First-principles data

At the DFT (PBEsol) level, the (001) face of Cr2Ti3N5 in Immm (7.3 Å thick) shows a work function of 3.5 eV.
According to DFT (PBEsol), Zr substituting for In (site 1 of 2) in CdIn2SeTe3 in P1 (1 in 10) (remark: doubtful) has a net spin moment of the cell of 0.252 μB and a largest spin moment on one atom of 0.091 μB.
According to hybrid DFT (HSE06), the (010) face of RhAsS in Pca2_1 (11.5 Å thick) has a surface energy of 1.6 J/m2.
According to optB88-vdW, Pd4YP2 in P4_2/mnm has a density of states within about 0.4 eV of the Fermi level of 0.590 states/eV per atom.
At the r2SCAN+D3(BJ)-ATM level, the (001) face of NbVO4 in I4_1/a (5.1 Å thick) shows a largest spin moment on one atom of 1.512 μB.
At the DFT (PBEsol) level, a C_O center (site 1 of 2) in paramelaconite (Cu4O3) (sublattice concentration 1/12) (remark: doubtful: it relaxed to a cell whose proportions differ from the given one's by over 8%) shows a substitution energy of 3.9 eV.
According to DFT (r2SCAN), a V_Pd (q = 0) center (site 2 of 4) in In2Pd9Y in P4/mmm (24 atoms per supercell) has a mean outward shift of the defect site's first shell of neighbours of -0.030 Å and a largest shift of a host atom of 0.056 Å.
According to DFT (LDA), the (100) face of β-GaAgO2 (8.2 Å thick) has an ionization potential of 5.9 eV.
According to DFT (r2SCAN), a V_At (q = 0) center in KAt in Fm-3m (32 atoms per supercell) has a mean outward shift of the defect site's first shell of neighbours of -0.038 Å and a largest shift of a host atom of 0.038 Å.
At the DFT (PBEsol) level, Ni2Y4SiGe3 in Cm shows a formation energy of -0.9 eV/atom.
At the PET-OMAD-S (machine-learned potential) level, the (100) surface of LaBiTe in Pnma (12.0 Å film) shows a surface energy of 0.8 J/m2.
According to optB88-vdW, Pd3RhCa2Ge4 in P-4m2 has a density of states within about 0.4 eV of the Fermi level of 0.478 states/eV per atom, a shear modulus (Hill average) of 28.75 GPa, a Young's modulus (Hill average) of 78.18 GPa, an elastic constant C11 of 118.4 GPa, an elastic constant C12 of 65.90 GPa and an elastic constant C13 of 85.69 GPa.